Formula; System; Functional; Remark; Lattice constant along the metal-oxygen chain axis [Å]; Lattice constant along the halogen-bridged axis [Å]; Thickness between its outer atomic planes [Å]; Metal dimerization (long minus short metal-metal distance across the halogen bridges) [Å]
NbOClI monolayer adopting the NbOI2 structure, bridging Cl and I alternating, metals dimerized across Cl; structure relaxed starting from a polar configuration; LDA; "not checked against measurements; it has no polar well"; 3.821; 7.080; 3.86; 1.268